Calculated properties

r2SCAN+rVV10 gives the (100) surface of Nd3Au3Bi4 [I-43d] a surface energy per unit area of 1.10 J m⁻². r2SCAN predicts that the (211) surface plane of BiGa15Te8Se32 [I-4] has a surface energy per unit area of 0.28 J m⁻². r2SCAN gives the (10-12) surface plane of 6H-perovskite Ba3MgIr2O9 a surface energy per unit area of 1.04 J m⁻². r2SCAN gives the (01-11) surface plane of Ag3In2 [P-3m1] a surface energy per unit area of 0.78 J m⁻². r2SCAN predicts that the (21-31) surface plane of Y2Ni12P7 [P-6] (spin polarization neglected) has a surface energy per unit area of 1.52 J m⁻². r2SCAN gives the (110) surface plane of Sr2PbN2 [P42/mbc] a surface energy per unit area of 0.55 J m⁻². r2SCAN gives the (100) surface plane of Mg2Ge3O8 [P4332] a surface energy per unit area of 1.20 J m⁻². r2SCAN gives the (211) surface of TaPt [P4/mmm] a surface energy per unit area of 2.76 J m⁻². r2SCAN predicts that the (101) surface plane of NaLi6Au5 [Immm] has a surface energy per unit area of 0.60 J m⁻². r2SCAN+rVV10 gives the (110) surface plane of Co2TaGa [Fm-3m] a surface energy per unit area of 2.90 J m⁻². r2SCAN gives the (331) surface plane of Heusler Pd2TiSn a surface energy per unit area of 1.42 J m⁻². r2SCAN predicts that the (10-1) surface of TlBa16Cu31O32 [C2/m] (remark: perhaps lowered by a distortion) has a surface energy per unit area of 0.76 J m⁻². r2SCAN gives the (10-10) surface plane of strontium zinc tantalate [P-3m1] a surface energy per unit area of 1.08 J m⁻². r2SCAN+rVV10 gives the (131) surface plane of Y3SnTe2 [C2/c] a surface energy per unit area of 0.68 J m⁻². r2SCAN gives the (001) surface plane of GeMoO4 [C2/m] a surface energy per unit area of 0.90 J m⁻². r2SCAN gives the (100) surface of CoTi7(CO3)16 [P-1] a surface energy per unit area of 0.49 J m⁻². r2SCAN+rVV10 gives the (310) surface plane of iridium dioxide [P42/mnm] a surface energy per unit area of 2.58 J m⁻². r2SCAN gives the (331) surface plane of zinc-blende aluminium antimonide (remark: may be polar) a surface energy per unit area of 0.86 J m⁻². r2SCAN+rVV10 gives the (101) surface plane of Zr3Si [P42/n] a surface energy per unit area of 2.07 J m⁻². r2SCAN+rVV10 gives the (100) surface plane of Cs3ZnBr5 [I4/mcm] a surface energy per unit area of 0.20 J m⁻². r2SCAN gives the (103) surface plane of Er2TeO6 [P42/mnm] a surface energy per unit area of 1.47 J m⁻². r2SCAN gives the (110) surface plane of HfPtZn2 [Cmcm] a surface energy per unit area of 1.52 J m⁻². r2SCAN predicts that the (100) surface plane of UFeGa5 [P4/mmm] has a surface energy per unit area of 1.57 J m⁻². r2SCAN+rVV10 gives the (110) surface plane of RbYS4 [P4/nbm] a surface energy per unit area of 0.52 J m⁻².